Calculated properties

With r2SCAN with HSE06 band edges, we obtain for an interstitial hydrogen atom in Al₇N₈Sc (#8) (ordered structure, atoms exchanged with the bulk elements) (remark: a lower state may be missing; not checked against measurements) a defect formation energy at mid-gap of 0.85 eV and a defect charge state q (EF at midgap) of 1 e.
Calculations on the splitting of adsorbed SiCl₃I into adsorbed SiCl₂I and one chlorine adatom on the silicon-terminated (10-11) plane of hexagonal MoSi₂ with optB88-vdW//rev-vdW-DF2 (remark: not checked against measurements; the surface itself rearranges) yield a ΔrE for separately adsorbed species of -1.04 eV.
Calculations on substitutional In on one Si site 1.4 Å below the Si-terminated NiSi₂(111) surface with BEEF-vdW on rescaled rev-vdW-DF2 geometries (remark: the same calculation in rev-vdW-DF2 missed its lab check on pure metals; metastable, as the impurity lies lower away from the site) yield a ΔE_sub (In from InH₃(g) − 3/2 H₂(g), Si to Si(s)) of -0.66 eV and a solute segregation energy (zero at the corresponding site 4.6 Å deep, negative where this site is more stable) of 0.39 eV.
Calculations on an In atom (bonded to 3 C and N) of gaseous (3-dimethylaminopropyl)dimethylindium (InMe2(dmp)) (isolated-molecule calculation) with PBEsol ΔSCF on r2SCAN+rVV10 geometries (remark: its lab check passed, but lacked some of these elements) yield an In 3d5/2 binding energy shift relative to In bonded to 3 C in gas-phase trimethylindium of -1.35 eV.
With rev-vdW-DF2, we obtain for an adatom of O on free-standing monolayer SnO a lowest-energy charge state for a mid-gap Fermi level of 0.00 e.
With r2SCAN on HSE06 geometries, we obtain for Cl on O's site next to a vacancy of Al in α-Al2O3 (R-3c) (charge -1, spin 1/2, about C1 symmetry, nucleus: Al with 6 O at 1.85 to 1.97 Å, 3.01 Å from the atom with the most spin) an e²qQ/h of ²⁷Al of 1.52 MHz and a site spin magnetisation (Voronoi-cell integration) of -0.001 electrons.
Calculations on polar orthorhombic (Pca21) HfO2 with Sm on 6.25% of the cation sites and compensating vacancies on 1.56% of the O sites (stress-free, one quasi-random Hf30Sm2O63 cell) with DFT-LDA (remark: not checked against measurements) yield a mean electronic dielectric constant of 5.12.
With B2GP-PLYP-D3(BJ)//ωB97X-D3(BJ), we obtain for the polar dissociation of an isolated FeCl₃ molecule to FeCl₂⁺ and Cl⁻ by electron impact (remark: not checked against measurements) a thermochemical threshold at 0 K of 8.93 eV.
With optB88-vdW//rev-vdW-DF2, we obtain for the reaction Mo(EtCp)* + O* → Mo(cyclo[C(CHCH3)CHCHCHCH])* + OH* on Mo(110) (remark: this method puts whole depositions too far uphill) a ΔrE for separately adsorbed species of 0.58 eV.
Calculations on the molecular N₂ interstitial defect in amorphous InGaO (In/Ga = 3/1) (site next to a void, relaxing at q = 0 to an N₂ molecule with one N–In bond of 2.40 Å and no metal bond on the other N, Fermi level at the CBM, referenced to gas-phase N₂) with r2SCAN meta-GGA (remark: a learned potential made the glass; not checked against measurements; without dispersion; one site in one model; includes a lasting rearrangement of the glass) yield a formation energy at charge 0 of 1.48 eV.
With r2SCAN+rVV10, we obtain for wurtzite-type Al₀.₇₅Sc₀.₂₅N substituted with calcium on 18.8% of the cation sites and compensating nitrogen vacancies on 6.25% of the nitrogen sites (0 GPa, Al₂₇Sc₁₂Ca₉N₄₅ quasirandom supercell, single configuration) a Bader charge of Al (average) of 2.47 e, a Bader charge of Ca (average) of 1.43 e, a Bader charge of Sc (average) of 1.88 e and a Bader charge of N (average) of -2.27 e.
With RPBE on rescaled r2SCAN geometries, we obtain for a free-standing 0.56 nm diameter [100] nanowire of NiAl (Pm-3m) (6 atoms per repeat, as Al3Ni3) (remark: not checked against measurements) a per-atom excess energy E_exc vs. bulk (0 K) of 1.045 eV atom⁻¹ and an excess energy normalized by the nominal surface area at 0 K of 1.92 J m⁻².
With ωB97M-V without VV10//ωB97X-D3(BJ), we obtain for gaseous AuCl(PMe3) (name: chloro(trimethylphosphine)gold) a permanent dipole moment (PDM) of 9.29 D.
With r2SCAN meta-GGA, we obtain for an unsupported 2.38-nm-thick nanosheet with (0001) faces, made of osmium (#194) (number of atomic layers: 11, T: 300 K, transport axis: [11-20]) (remark: not checked against measurements) a width-normalised Sharvin conductance GSh/W of 38.7 G₀/nm, a ballistic Landauer conductance per cross-sectional area G/A of 1.26 ×10¹⁵ S/m², a ballistic conductance per area normalized to the bulk value of 1.07 and a ratio of electrical conductivity to that of the bulk for a common constant relaxation time of 0.987.
With r2SCAN+rVV10, we obtain for single Ni atom on free-standing monolayer 1H-MoTe₂ with a single Mo vacancy (at the saddle point for penetration through the sheet) a perpendicular distance from the mid-plane of the sheet of 0.12 Å, a q_Bader(Ni) of 0.08 e, a Hirshfeld spin population of Ni, N↑ − N↓ of 0.15 μB, a total spin moment M_tot of 2 μB, a closest Ni–Te distance of 2.50 Å and a sheet deformation energy of 0.15 eV.
Calculations on the band of the Si-F stretch of F bonded to Si (one mode per cell) on Si(111), with one F on each top Si atom (1.2 nm² cell) with r2SCAN+rVV10 (remark: an idealized termination) yield a vibrational frequency in the harmonic approximation of 899 cm⁻¹.
With PBEsol on HSE06 geometries, we obtain for the complex formed by a missing nitrogen atom and a substitutional fluorine impurity at the oxygen site in sinoite (disilicon dinitride oxide) (charge +1, spin 1/2, about C1 symmetry, nucleus: Si with 1 O at 1.62 Å and 3 N at 1.71 to 1.72 Å, 2.92 Å from the atom with the most spin) (remark: this charge is never the stable one; the isotropic part lacks core polarization) an isotropic hyperfine constant a(²⁹Si) of -20.5 MHz and a ²⁹Si anisotropic hyperfine parameter b (with A∥ = a + 2b) of -1.77 MHz.
With CCSD(T)//ωB97X-D3(BJ), we obtain for the gas-phase ion-pair formation e⁻ + SiH2(OSiMe3) → SiH2⁻ + OSiMe3⁺ (rearranged) + e⁻ (remark: not checked against measurements) a thermochemical threshold at 0 K of 9.47 eV.
With r2SCAN meta-GGA, we obtain for a substitutional antimony impurity at the tantalum site in B-ditantalum pentoxide a Bader charge on Sb for defect charge state q = 0 of 3.16 e and a Bader charge on Sb for defect charge state q = -2 of 2.17 e.
Calculations on the elementary step CH₂NH₂* + * → CH₂NH* + H* on Mo₃Si(110) with Si termination with RPBE//rev-vdW-DF2 yield an Ea from the adsorbed reactant of 1.39 eV.
Calculations on adsorbed layer of H atoms on Si-terminated C54-TiSi₂(111) (simulation cell of 1.36 nm² in the surface plane) with optB88-vdW//rev-vdW-DF2 (remark: not checked against measurements) yield an integral formation energy per adsorbate at 0.7 nm⁻², referred to gaseous H₂ of -0.25 eV and an integral formation energy per adsorbate at 4.4 nm⁻², referred to gaseous H₂ of -0.22 eV.
With CCSD(T)//ωB97X-D3(BJ), we obtain for dissociative electron capture by gaseous InCl₂(OH) to form the InCl₂⁻ anion and neutral OH (remark: not checked against measurements) a thermochemical threshold at 0 K of 0.20 eV.
With harmonic transition-state theory on rev-vdW-DF2, we obtain for the reaction Ti(N(CH3)2)(Cp)* → Ti(N(CH3)2)* + (Cp)* on Al-terminated Al3Ti(110) (remark: this method missed its lab check on barriers; the program warned about an electronic state) a lg(k_fwd/s⁻¹) at 200 °C of -10.0, a lg(k_fwd/s⁻¹) at 300 °C of -5.8, a lg(k_fwd/s⁻¹) at 400 °C of -2.9 and a base-10 logarithm of the per-site reverse rate constant in s⁻¹ at 300 °C and unit coverages of 6.3.
Calculations on a vacancy of N next to interstitial H in beta-Si3N4 (P63/m) (charge -2, Cs symmetry, local vibrational mode: the only one, mainly a stretch of Si-H) with PBEsol at r2SCAN's lattice yield a vibrational frequency in the harmonic approximation of 1775 cm⁻¹.